First-principles data

Formula  Space group  Functional  Result
Hf2ZrGeO8  C222  DFT-HSE06  calculated direct band gap 5.688 eV
Zr2NbN3  Immm  DFT-r2SCAN  ΔH_f -1.67 eV per atom